unpassivated silicon (100) in the p(2×2) tilted-dimer structure, reacted RuO4 (inserted into a surface Si-Si bond), areal coverage of 0.85 per square nanometer / r2SCAN on r2SCAN+rVV10 geometries (remark: other products may be lower) / ΔE_vac relative to the adsorbate-free surface: 0.79 eV
β-Si3N4(0001) with 6.0 NH2 and 6.0 NH per nm², C atom (in C4H13N2Si; bonded to 2 H, N and C; one of 2 alike) of the adsorbed product of the step N-SiH2(NEt2)* + NH2 → N-SiH(NH2)(NEt2)* + H (earlier: SiH2(NEt2)2 binds at N-H and loses NEt2 as HNEt2), coverage 0.67 per nm² / r2SCAN ΔSCF on r2SCAN+rVV10 geometries (remark: not checked against measurements; the product may have lower forms) / core-level C 1s binding-energy shift relative to C bonded to 2 H, N and C in gaseous SiH2(NEt2)2: -1.22 eV / initial-state part of the C 1s shift (relative to C bonded to 2 H, N and C in gaseous SiH2(NEt2)2): -0.35 eV / final-state (screening) part of the C 1s shift (relative to C bonded to 2 H, N and C in gaseous SiH2(NEt2)2): -0.87 eV
Pt(111) with adsorbed CHNC / rev-vdW-DF2 / shortest C–Pt bond length between adsorbate and surface: 1.99 Å / longest carbon-nitrogen bond length in the adsorbate: 1.36 Å / carbon–hydrogen bond length in the adsorbate: 1.10 Å
wurtzite BeO (space group P63mc), interstitial chromium diffusion, path: the lowest for long-range travel within one plane, charge +3 / HSE06 (remark: a rival form or path lies close; the supercell may bias an open shell's anisotropy; not checked against measurements) / strain derivative of the migration barrier for biaxial strain in the (001) plane (tensile positive): 22 meV/% / min. dE_m/dε over orientations (uniaxial stress ∥ [100], tensile ε > 0): -28 meV/% / maximum strain derivative of the migration barrier over orientations, uniaxial stress along [100] (tensile strain positive): 29 meV/%